lithium nickel vanadate (space group Imma)
functional: r2SCAN+U
phonon mean free path at 50% cumulative lattice thermal conductivity at 300 K (BTE, r2SCAN+U): 33.9 nm
relative weight of four-phonon processes in the scattering of heat-conducting phonons at 300 K (r2SCAN+U Boltzmann transport): 6.0 %

farringtonite-type cobalt orthophosphate (space group P21/c)
functional: r2SCAN+U
phonon mean free path at 50% cumulative lattice thermal conductivity at 300 K (BTE, r2SCAN+U): 17.9 nm
relative weight of four-phonon processes in the scattering of heat-conducting phonons at 300 K (r2SCAN+U Boltzmann transport): 11.0 %

Ba3Fe2O6 (space group I4/mmm)
functional: r2SCAN+U
phonon mean free path at 50% cumulative lattice thermal conductivity at 300 K (BTE, r2SCAN+U): 40.0 nm
relative weight of four-phonon processes in the scattering of heat-conducting phonons at 300 K (r2SCAN+U Boltzmann transport): 4.5 %

LiNi3O4 (space group C2/m)
functional: r2SCAN+U
phonon mean free path at 50% cumulative lattice thermal conductivity at 300 K (BTE, r2SCAN+U): 44.9 nm
relative weight of four-phonon processes in the scattering of heat-conducting phonons at 300 K (r2SCAN+U Boltzmann transport): 9.2 %
relative increase in r²SCAN+U κph at T = 300 K with isotope scattering switched off: 1.32 %

Fe13O15 (space group P-1)
functional: r2SCAN+U
phonon mean free path at 50% cumulative lattice thermal conductivity at 300 K (BTE, r2SCAN+U): 26.9 nm
relative weight of four-phonon processes in the scattering of heat-conducting phonons at 300 K (r2SCAN+U Boltzmann transport): 5.8 %
normalised phonon thermal conductivity κph/κph,bulk at grain size d = 50 nm and T = 300 K (r2SCAN+U): 69.9 %

manganese dioxide (space group I4/m)
functional: r2SCAN+U
phonon mean free path at 50% cumulative lattice thermal conductivity at 300 K (BTE, r2SCAN+U): 139.4 nm
relative weight of four-phonon processes in the scattering of heat-conducting phonons at 300 K (r2SCAN+U Boltzmann transport): 3.3 %
relative increase in r²SCAN+U κph at T = 300 K with isotope scattering switched off: 0.1 %

spinel manganese chromite
functional: r2SCAN+U
phonon mean free path at 50% cumulative lattice thermal conductivity at 300 K (BTE, r2SCAN+U): 162.2 nm
relative weight of four-phonon processes in the scattering of heat-conducting phonons at 300 K (r2SCAN+U Boltzmann transport): 3.6 %
relative increase in r²SCAN+U κph at T = 300 K with isotope scattering switched off: 0.78 %

MnSc2O4 (space group Fd-3m)
functional: r2SCAN+U
phonon mean free path at 50% cumulative lattice thermal conductivity at 300 K (BTE, r2SCAN+U): 103.2 nm
relative weight of four-phonon processes in the scattering of heat-conducting phonons at 300 K (r2SCAN+U Boltzmann transport): 4.0 %

manganese(II) iodate (space group P21)
functional: r2SCAN+U
phonon mean free path at 50% cumulative lattice thermal conductivity at 300 K (BTE, r2SCAN+U): 20.3 nm
relative weight of four-phonon processes in the scattering of heat-conducting phonons at 300 K (r2SCAN+U Boltzmann transport): 7.8 %

nickel(II) orthosilicate (space group Fd-3m)
functional: r2SCAN+U
phonon mean free path at 50% cumulative lattice thermal conductivity at 300 K (BTE, r2SCAN+U): 124.0 nm
relative weight of four-phonon processes in the scattering of heat-conducting phonons at 300 K (r2SCAN+U Boltzmann transport): 3.0 %
relative increase in r²SCAN+U κph at T = 300 K with isotope scattering switched off: 2.7 %

YMnFeO5 (space group Pbam)
functional: r2SCAN+U
phonon mean free path at 50% cumulative lattice thermal conductivity at 300 K (BTE, r2SCAN+U): 67.7 nm
relative weight of four-phonon processes in the scattering of heat-conducting phonons at 300 K (r2SCAN+U Boltzmann transport): 2.9 %

cobalt pyrovanadate (space group P21/c)
functional: r2SCAN+U
phonon mean free path at 50% cumulative lattice thermal conductivity at 300 K (BTE, r2SCAN+U): 53.5 nm
relative weight of four-phonon processes in the scattering of heat-conducting phonons at 300 K (r2SCAN+U Boltzmann transport): 4.3 %